First-principles data

An In atom (with a share of the trapped electrons; neighbours O at 2.10, 2.19, 2.34 and 2.63 Å; nearest metal Zn at 2.86 Å; 2.0 Å from the defect) at an O vacancy holding one H (charge -1; as H on metal; the missing O was bonded to 1 In, 2 Ga and 1 Zn; nearest metals Zn at 1.6 Å, In at 2.0 Å, Ga at 2.3 Å, In at 3.2 Å and Ga at 3.4 Å) in InGaZnO$_4$ in a low-density amorphous state at 5.24 g/cm³ was studied in r2SCAN meta-GGA (remark: not checked against measurements; a learned potential made the glass; it may ionize in a larger cell; metals trap two of the electrons, and in HSE06 such forms are almost never as stable as charge +1; without the cell's charged background, about 0.2 eV higher per unit of positive charge; with the core hole its sign may differ), where its In 1s XPS binding energy shift (initial-state approximation) referenced to the mean of all In sites in the defect-free film equals -0.25 eV and its initial-state In 1s core-level binding energy shift relative to the same atom in the defect-free structure equals -0.22 eV.